{"compound": "PtCoNi2Si8", "space_group": "Cm", "method": "GGA-PBE", "cell volume per atom [Å³ per atom]": 14}
{"compound": "greenockite (cadmium sulphide)", "measured": "electron mass 0.21 m_e (average weighted mass)", "method": "DFT-LDA", "m_e* [m0]": 0.10}
{"compound": "ScInN2", "space_group": "R-3m, #166", "system": "+1.2% isotropic strain within the (0001) plane", "method": "PET-OMAD-S (machine-learned potential)", "cell volume per atom [Å³ per atom]": 12}
{"compound": "Ge3Si7", "space_group": "Cm, #8", "method": "GFN1-xTB (tight binding)", "remark": "doubtful", "m_e* [m0]": 0.35}
{"compound": "CSi2O6", "space_group": "C2", "method": "GGA-PBEsol", "bulk modulus K [GPa]": 82}
{"compound": "V4Hf2C5", "space_group": "R-3m, #166", "method": "AM05", "electronic density of states near the Fermi level (within about 0.4 eV) [states/eV per atom]": 0.492}
{"compound": "AgSnN", "space_group": "P6_3mc, #186", "method": "PET-OMat-S (machine-learned potential)", "frequency of the lowest Γ-point optical mode (negative values denote imaginary frequencies) [1/cm]": -51.36}
{"compound": "Fe3Co2", "space_group": "Fmmm, #69", "system": "+1.5% isotropic strain within the (001) plane", "method": "EAM (force field)", "energy difference ΔE with respect to the unstrained lattice [meV atom⁻¹]": 5.312, "direction-averaged in-plane stress σ_ip (positive for tension) [GPa]": 4.779}